* Zn3S2Se in P-4m2, tetragonal: SCAN (remark: doubtful: it includes the strain energy of another functional's geometry) heat of formation -0.91 eV per atom
* Pt6PdCoGe4 in Pm, monoclinic: PBEsol heat of formation -0.34 eV per atom
* Cu3Ag in P4/nmm, tetragonal: r²SCAN heat of formation 0.05 eV per atom
* C50H48N6Se2 in P-1: LDA (remark: doubtful: it includes the strain energy of another functional's geometry) heat of formation 0.00 eV per atom
* Ta2SrO6 in P4/mmm, tetragonal: revTPSS heat of formation -2.96 eV per atom
* Ge4SiC5 in R3m: SevenNet-0 (machine-learned potential) (remark: doubtful: it includes the strain energy of another functional's geometry) heat of formation 0.83 eV per atom
* Sr2GeS3 in C2/c, monoclinic: r²SCAN heat of formation -1.68 eV per atom
* InLaCa2Si in I4mm, tetragonal: HSE06 (remark: doubtful: it includes the strain energy of another functional's geometry) heat of formation -0.39 eV per atom
* Pt5NiCu4 in P4/mmm: PET-OMat-S (machine-learned potential) heat of formation -0.12 eV per atom
* Nb2Si2CGe3 in Cmm2: HSE06 (remark: doubtful: it includes the strain energy of another functional's geometry) heat of formation 0.29 eV per atom
* Ni2RuGe4 in R-3m, rhombohedral: GAM heat of formation -0.03 eV per atom
* Pt3Sn in Pmmn: PBEsol heat of formation -0.30 eV per atom; vs experiment: Pt3Sn (phase not stated): formation enthalpy -200 kJ/mol
* CdAu2GeSe2Te2 in Fmm2, orthorhombic: LDA (remark: doubtful: it includes the strain energy of another functional's geometry) heat of formation 0.08 eV per atom
* Al6CuRh2Pt3 in Cmmm, orthorhombic: PBEsol heat of formation -0.88 eV per atom
* Cr6NiPt in Pm-3: PBEsol heat of formation 0.02 eV per atom
* Ga2In in I4/mmm, tetragonal: LDA heat of formation 0.07 eV per atom